Compound & Symmetry & Case & Functional & Remark & Result \\
\hline
ordered Sn$_{0.5}$Ge$_{0.5}$Se & P2$_{1}$/c & neutral point defect $\mathrm{O_{i}}$, periodic cell with 32 atoms & r²SCAN+rVV10 & - & theoretical widest DOS gap near the Fermi level E$_{F}$ 1.023 eV; theoretical energy separation between the highest filled and lowest empty states 1.023 eV \\
Fe1 Ru1 Sc1 Zr1 & F$\bar{4}$3m & point defect $\mathrm{Hf_{Zr}}$, on 1 of 8 sublattice sites & r²SCAN & - & substitution energy -0.2 eV \\
Pb8Se3Te5 & P-4m2 & neutral Se vacancy (site 1 of 2), 32-atom cell, from the pure elements & PBEsol & - & E$_{f}$ 2.3 eV \\
Ba1 Ge4 Rh6 & P$\bar{6}$m2 & - & LDA & - & average DOS within approximately ±0.4 eV of the Fermi level 0.438 states/eV per atom \\
Al2 Co1 Ru1 & P4/mmm & - & r²SCAN-L & - & theoretical VBM–CBM gap 0.0 eV \\
Ag3 Co1 Ti4 & P4/mmm & - & EAM (force field) & doubtful: it relaxed to a cell whose proportions differ from the given one's by over 8% & mean atomic volume 17 A^3/atom \\
Al2 Ir1 Ti1 & - & (100) thin film, around 8 angstroms thick, outermost aluminum swapped out for germanium & PBEsol & - & mean nearest-neighbor separation 2.525 Å; thickness between the outermost atoms 6.304 Å; shortest interatomic distance between a substituted site and the remainder of the film 2.499 Å \\
LaAu2Ge2 & P4/nmm & - & r²SCAN+SOC & - & average DOS within approximately ±0.4 eV of the Fermi level 0.332 states/eV per atom \\
C3 Ta2 W1 & I4/mmm & - & r²SCAN+rVV10 & - & formation enthalpy -0.4 eV per atom \\
alpha-silver gallate & - & point defect $\mathrm{Hg_{Ag}}$, 14.3% Hg doping & r²SCAN & - & lattice constant a 2.988 Å; lattice parameter c 18.84 Å; average nearest-neighbor distance at the 2-coordinate dopant site 2.233 Å; ΔV$_{atom}$/V$_{atom}$ 1.437 % \\
ordered Ta$_{0.5}$Nb$_{0.5}$Mo & Pmmm & neutral point defect $\mathrm{Ta_{Mo}}$ (next to 4 Mo and 4 Ta), 32-atom host supercell, chemical potentials taken from the elemental phases & PET-MAD-S 1.6 (machine-learned potential) & - & E$_{f}$ 0.0 eV \\
Ba4 Bi2 S1 & C2/m & - & GW (G0W0@r²SCAN) & - & theoretical widest DOS gap near the Fermi level E$_{F}$ 0.808 eV; theoretical energy separation between the highest filled and lowest empty states 0.808 eV \\
Ca6AgGa5 & Cmmm & (010) surface, 15.3 Å film & BEEF-vdW & doubtful: it includes the strain energy of another functional's geometry & specific surface energy 0.7 J m-2 \\
ilmenite-type lithium metaniobate & - & point defect $\mathrm{Sn_{Li}}$, on 1 of 8 sublattice sites & LDA & - & total magnetic moment per cell 0.999 μ_B; largest local magnetic moment (spin contribution) 0.418 μ_B \\
TiCoGe & P31m & - & HISS & - & average DOS within approximately ±0.4 eV of the Fermi level 0.270 states/eV per atom; spin polarization near E$_{F}$ 32.01 %; largest local magnetic moment (spin contribution) 1.662 μ_B \\
C1 Li1 O2 & P2$_{1}$/c & neutral point defect $\mathrm{V_{C}}$, 32-atom host supercell, chemical potentials taken from the elemental phases & PBEsol & - & E$_{f}$ 3.4 eV \\
CuMnRhSe4 & Imma & Sb substituting for Se (next to 1 Cu, 2 Mn and 1 Rh), 1 in 16 & r²SCAN-L & not the ground state; doubtful: it includes the strain energy of another functional's geometry & substitution energy 1.0 eV \\
Mo3 Nb1 S6 Se2 & Pm & point defect $\mathrm{Sb_{Se}}$ (next to 1 Mo and 2 Nb), on 1 of 4 sublattice sites & HSE06+D3(BJ) & - & average DOS within approximately ±0.4 eV of the Fermi level 0.150 states/eV per atom \\
La2Rh2Au & P4/mbm & (100) surface, 7.4 Å film & N12 & doubtful: it includes the strain energy of another functional's geometry & specific surface energy 1.2 J m-2 \\
Cd1 Hg2 S5 Zn2(11$\bar{2}$0) surface & R3m & 6.0 Å slab & HSEsol+SOC & - & electron affinity (EA) 4.0 eV \\
Cs2 H6 Na1 Sc1 & - & (110) thin film, thickness ≈ 9 Å & HSE06 & - & VBM depth below vacuum 5.7 eV \\
Ag1 Ca1 Sr1(001) surface & C2/m & 14.5 Å slab & MS-PBEl & - & average DOS within approximately ±0.2 eV of the Fermi level 0.830 states/eV per atom \\
Ba2Pt6GaAs & R-3m & neutral Ga interstitial, 30-atom cell & r²SCAN & - & maximum atomic displacement in the host lattice 1.291 Å \\
Al2 Au3 Ni1 Zr2 & P3m1 & neutral point defect $\mathrm{Al_{Ni}}$, periodic cell with 32 atoms & r²SCAN & - & average DOS within approximately ±0.4 eV of the Fermi level 0.435 states/eV per atom \\